Calculated properties

Compound & Space group & Case & Method & Remark & Result \\
\hline
ThFe2Al10 & Cmcm & (100)-oriented surface & DFT-r2SCAN & - & specific surface energy 1.32 J m⁻² \\
CeHf3O8 & P1 & - & DFT-r2SCAN & - & density 9.43 g/cc; energy relative to competing phases 56 meV atom⁻¹; energy of cohesion 7.54 eV per atom \\
Zn2SiTe4 & I-4 & temperature: 600, bands: hse06, carriers: electrons, doping: 19 & phonons at Γ and the response to a field (r2SCAN) & - & static dielectric constant used in AMSET 11.2; effective polar-optical-phonon (POP) energy 23 meV \\
MnTi2O2(PO4)2 & P2_1/c & - & r2SCAN+U & the magnetic order is undecided & highest magnetic moment on any atom 4.22 μ_B; μ_0M_s 0.33 T; energetic preference for ferromagnetism over the lowest-lying alternative ordering 0.0 meV per magnetic atom \\
TmMoO4F & P2_1/c & - & r2SCAN+rVV10 & 4f moments left out & net magnetic moment μ 0.00 μB/atom \\
SrZn2Sb2 & P-3m1 & - & vdW-DF-cx & - & net magnetic moment μ 0.00 μB/atom \\
HfTa3C2 & P-3m1 & - & DFT-r2SCAN & - & compression modulus 233 GPa \\
Heusler ScPd2In & Fm-3m & - & linear response in r2SCAN & - & total EPC strength 0.45 \\